Computed values

- calcium yttrium gallium silicide (CaYGaSi) in Amm2: vdW-DF volume per atom 25 Å3/atom
- AlNb4 in I4/m: GGA-PBEsol volume per atom 17 Å3/atom
- Ta-W compound Ta5W in P-3m1, at 4 GPa: HSE volume per atom 17 Å3/atom
- V2SbS in R3m: r²SCAN volume per atom 16 Å3/atom